Calculated properties

SCAN0 run on Pd2Ge2SeS (P21) (remark: doubtful: it includes the strain energy of another functional's geometry) finished: ΔH_mix relative to PdGeS (Pca21) and PdGeSe (Pca21) = 9.311 meV/atom